Calculated properties

| Compound | Space group | System | Functional | Remark | Result |
|---|---|---|---|---|---|
| HfO₂ | Pca2₁ | Hᵢ–Hᵢ complex, ground-state configuration in each charge state | HSE06 | not checked against measurements | defect relaxation volume for q = 0 5.3 Å3; slope of the defect formation energy versus biaxial strain in the (001) plane (tensile positive) for charge state 0 -123 meV/%; slope of defect formation energy vs. axial tensile strain, uniaxial stress in the [100] direction, q = 0 -34 meV/% |
| OH-terminated amorphous SiO₂ (4.1 OH nm⁻²) | - | tricarbonyl(cycloheptatriene)molybdenum adsorbed on a full inhibitor layer of (dimethylamino)trimethylsilane (bound by SiMe3(NMe2) + H* → SiC3H9* + C2H7N; 2.8 per nm²), less one molecule per cell,, 1.45 nm² surface unit cell | transition-state theory on r2SCAN+rVV10 | not checked against measurements; one patch of a glass that a learned potential made; the slab has a lower form; with estimated vibrations | Arrhenius activation energy for molecular desorption (250 °C) 0.64 eV; log10 A (s⁻¹), molecular desorption, 250 °C 17.9; base-10 logarithm of the rate constant for desorption of the intact molecule in s⁻¹ at 150 °C 10.3; base-10 logarithm of the rate constant for desorption of the intact molecule in s⁻¹ at 250 °C 11.7; base-10 logarithm of the rate constant for desorption of the intact molecule in s⁻¹ at 350 °C 12.7 |
| defect of charge +2 consisting of holes self-trapped as a peroxide in non-crystalline InGaZnO₄ | - | on atoms within a few Å of an O site at the top of the valence band, originally bonded to Zn at 1.97 Å, Ga at 1.99 Å, In at 2.13 Å, Zn at 2.16 Å, Fermi level at the conduction band minimum, against the perfect film | HSE06 | a learned potential made the glass; not checked against measurements, and a related check on crystals missed; one site in one model | E_form, charge state +2 3.18 eV |
| pristine Ru(0001) | - | (1-ethyl-1,4-cyclohexadiene)(ethylbenzene)ruthenium adsorbed on a full inhibitor layer of 3-hexyne (bound by hexyne → C6H9* + ½ H2; 3.2 per nm²), less one molecule per cell,, surface cell area 1.57 nm², p = 10 Pa | transition-state theory on r2SCAN+rVV10 | not checked against measurements; with estimated vibrations | log10 of the fractional coverage of physisorbed or chemisorbed intact molecules in equilibrium with the gas at 250 °C, not counting reactions -9.4 |
| diamond cubic Si | - | S_Si–Nᵢ complex, charge +1, atom: S with 3 Si at 2.30 to 2.33 Å, part of the defect | PBEsol ΔSCF on r2SCAN geometries | such values missed their lab check, which had only other elements; one k-point can split like atoms by about 0.3 eV; less sure, as charge may have moved towards the hole | S 2p core-level binding energy shift relative to substitutional S on the Si site in charge state 0 0.44 eV |